Calculated properties

We ran DFT-r2SCAN on orthorhombic CsRb2CaF5 [Immm] and found that its electron DOS effective mass is 0.55 m₀, its electron effective density of states (Nc) at 300 K is 1e+19 cm⁻³, its energy of the next conduction band above the lowest one is 1.78 eV, its mh is 9.7 m₀, its m*_DOS,h is 15 m₀ and its valence band effective density of states Nv at 300 K is 1.4e+21 cm⁻³.

When orthorhombic Mn3Rh13 [Amm2] is calculated with DFT-r2SCAN, the Mn 3d partial density of states at the Fermi level per eV per Mn atom is 0.55 and the Rh 4d partial density of states at the Fermi level per eV per Rh atom is 1.26.

We ran r²SCAN+rVV10 on rhombohedral KOsBr6 [R-3m] and found that its electric field gradient Vzz at K is -0.77 ×10²¹ V/m², its K quadrupolar asymmetry parameter ηQ is 0.00, its size of the K NMR quadrupolar coupling CQ is 1.13 MHz, its maximum potassium nuclear quadrupole resonance (NQR) frequency is 0.565 MHz, its electric field gradient Vzz at Br is 40.6 ×10²¹ V/m² and its Br quadrupolar asymmetry parameter ηQ is 0.08.

We ran r²SCAN shifted to the HSE06 gap on triclinic TlPb2AlF8 [P-1] and found that its E_onset (direct absorption, α = 1/μm) is 5.43 eV, its calculated absorption edge offset above Eg is 0.10 eV, its E_onset (direct absorption, α = 10/μm) is 5.53 eV, its α_direct at λ = 589 nm is 0.00 per μm and its theoretical maximum power conversion efficiency of a 0.5 μm thick solar cell from direct absorption is 0.0 %.

When AgFeBr5 [C2/c] is calculated with r²SCAN+U+rVV10, the calculated band gap Eg is 0.00 eV.

When orthorhombic Ta3VMo8 [Immm] is calculated with DFT-r2SCAN, the N(EF) including spin-orbit coupling is 0.43 per eV per atom.

We ran DFT-r2SCAN on orthorhombic Ag5PTe2S4 [Amm2] and found that its interband ε2 at 3 eV is 6.6 and its interband ε2 at 5 eV is 7.3.

When monoclinic Mn5C2 [C2/c] is calculated with r²SCAN + SOC, the spin magnetization is 0.20 T.